With DFT (LDA), we obtain for a neutral Sb vacancy in AlSb (P3m1) (under -0.75% of biaxial strain in the (0001) plane, 36-atom cell, Al-rich) (remark: doubtful: it includes the strain energy of another functional's geometry) a defect formation enthalpy ΔH$_{f}$ of 3.28 eV. With PW91, we obtain for a neutral chromium-on-copper antisite (Cr$_\text{Cu}$) in copper(I) chromite (CuCrO$_{2}$) (#12) (32-atom cell, from the pure elements) (remark: doubtful: it includes the strain energy of another functional's geometry) a defect formation enthalpy ΔH$_{f}$ of -0.02 eV. Calculations on a neutral Li vacancy (next to 3 Ga, 4 In and 7 Li) in Li3InGa (R3m) (35-atom cell, from the pure elements) with vdW-DF-C09 (remark: doubtful: it includes the strain energy of another functional's geometry) yield a defect formation enthalpy ΔH$_{f}$ of 0.93 eV. Calculations on a neutral vacancy on the oxygen sublattice (V$_\text{O}$) (site 1 of 2) in minium (trilead tetraoxide) (28-atom cell, O-rich) with DFT (PBEsol) yield a defect formation enthalpy ΔH$_{f}$ of 2.28 eV. Calculations on a neutral vacancy on the hafnium sublattice (V$_\text{Hf}$) in a sheet of hafnium(IV) telluride (HfTe$_{2}$) (36-atom cell, Te-rich) with DFT (PBEsol) yield a defect formation enthalpy ΔH$_{f}$ of 2.13 eV. With DFT (PBE), we obtain for a neutral native indium interstitial (In$_\text{i}$) in cubic indium monoarsenide (#216) (32-atom cell, In-rich) (remark: doubtful: it includes the strain energy of another functional's geometry) a defect formation enthalpy ΔH$_{f}$ of 3.00 eV. Calculations on a neutral vacancy on the oxygen sublattice (V$_\text{O}$) (next to 2 Al and 1 Ge) in Al$_{4}$GeO$_{8}$ (#12) (26-atom cell, from the pure elements) with r2SCAN+D3(BJ) (remark: doubtful: it includes the strain energy of another functional's geometry) yield a defect formation enthalpy ΔH$_{f}$ of 6.11 eV. With DFT (LDA), we obtain for a neutral silicon-on-germanium antisite (Si$_\text{Ge}$) (next to 1 Ge, 4 Si and 5 W) in WGeSi (#42) (27-atom cell, from the pure elements) (remark: doubtful: it includes the strain energy of another functional's geometry) a defect formation enthalpy ΔH$_{f}$ of -0.58 eV. Calculations on a neutral aluminum-on-ruthenium antisite (Al$_\text{Ru}$) (8-fold site) in intermetallic Ru$_{3}$Rh$_{2}$NiAl$_{6}$ (#12) (24-atom cell, from the pure elements) with PET-OMAD-S (machine-learned potential) yield a defect formation enthalpy ΔH$_{f}$ of 1.18 eV. With optB86b-vdW, we obtain for neutral interstitial copper (Cu$_\text{i}$) in thallium indium sulfide-II (28-atom cell, from the pure elements) (remark: doubtful: it includes the strain energy of another functional's geometry) a defect formation enthalpy ΔH$_{f}$ of 1.39 eV. With DFT (PBE), we obtain for a neutral rubidium-on-barium antisite (Rb$_\text{Ba}$) (site 1 of 2) in intermetallic RbKBa$_{6}$ (#187) (24-atom cell, from the pure elements) a defect formation enthalpy ΔH$_{f}$ of 0.06 eV. With DFT (r2SCAN), we obtain for a neutral vacancy on the silicon sublattice (V$_\text{Si}$) (next to 2 Ge, 3 Si and 5 Ti) in Ti$_{2}$GeSi$_{3}$ (#5) (36-atom cell, from the pure elements) (remark: doubtful: it includes the strain energy of another functional's geometry) a defect formation enthalpy ΔH$_{f}$ of 2.01 eV. With PET-OMat-S (machine-learned potential), we obtain for a neutral arsenic-on-gallium antisite (As$_\text{Ga}$) (site 1 of 2) in gallium aluminum arsenide (Ga$_{3}$AlAs$_{4}$) (#25) (32-atom cell, from the pure elements) a defect formation enthalpy ΔH$_{f}$ of 1.86 eV. Calculations on a neutral vacancy on the fluorine sublattice (V$_\text{F}$) in cesium cadmium mercury fluoride (Cs$_{2}$CdHgF$_{6}$) (#225) (30-atom cell, from the pure elements) with DFT (PBE) yield a defect formation enthalpy ΔH$_{f}$ of 3.59 eV. With DFT (PBEsol), we obtain for a neutral Mo-on-Nb antisite in NbMoB4 (P6/mmm) (24-atom cell, from the pure elements) a defect formation enthalpy ΔH$_{f}$ of 1.34 eV. Calculations on a neutral vacancy on the tantalum sublattice (V$_\text{Ta}$) (site 1 of 2) in tantalum niobium tungsten carbide (Ta$_{2}$NbWC$_{4}$) (#156) (32-atom cell, from the pure elements) with DFT (PBEsol) yield a defect formation enthalpy ΔH$_{f}$ of 5.35 eV. Calculations on a neutral Ga vacancy in Sc3GaN4 (P4/mmm) (32-atom cell, from the pure elements) with SCAN (remark: doubtful: it includes the strain energy of another functional's geometry) yield a defect formation enthalpy ΔH$_{f}$ of 4.82 eV. With MACE-MPA-0+D3(BJ) (machine-learned potential), we obtain for a neutral N vacancy in Ge3N4 (I-43d) (28-atom cell, N-rich) a defect formation enthalpy ΔH$_{f}$ of 1.95 eV. Calculations on a neutral native cadmium interstitial (Cd$_\text{i}$) in barium cadmium antimonide (BaCd$_{2}$Sb$_{2}$) (#164) (30-atom cell, from the pure elements) with SevenNet-l3i5 (machine-learned potential) yield a defect formation enthalpy ΔH$_{f}$ of 0.61 eV. Calculations on a neutral Ta vacancy (14-fold site) in Ta3V (P2/m) (under -0.8% of biaxial strain in the (001) plane ({211} on the underlying cubic axes), 32-atom cell, Ta-rich) with BLYP (remark: doubtful: it includes the strain energy of another functional's geometry) yield a defect formation enthalpy ΔH$_{f}$ of 1.30 eV. Calculations on a neutral N vacancy (site 1 of 4) in Nb3Mo5N8 (Pmm2) (32-atom cell, from the pure elements) with SevenNet-0 (machine-learned potential) yield a defect formation enthalpy ΔH$_{f}$ of 1.64 eV. Calculations on a neutral vacancy on the titanium sublattice (V$_\text{Ti}$) (site 1 of 2) in Ti$_{2}$W$_{3}$CN$_{4}$ (#156) (40-atom cell, from the pure elements) with revPBE (remark: doubtful: it includes the strain energy of another functional's geometry) yield a defect formation enthalpy ΔH$_{f}$ of 2.15 eV. With DFT (PBE), we obtain for the neutral aluminum vacancy (VAl) (6-fold site) in InGaAl2O6 (Cm, #8) (30-atom cell, from the pure elements) a defect formation enthalpy ΔH$_{f}$ of 11.55 eV. Calculations on a neutral vacancy on the oxygen sublattice (V$_\text{O}$) (next to 1 In and 2 Ta) in wolframite indium orthotantalate (24-atom cell, from the pure elements) with DFT (PBE) yield a defect formation enthalpy ΔH$_{f}$ of 4.18 eV.